| Formula | Symmetry | Functional | Spin magnetic moment of Ce [Bohr magnetons] |
|---|---|---|---|
| triclinic Ce6Si4S17 | P-1 | DFT (LDA) | 0.97 |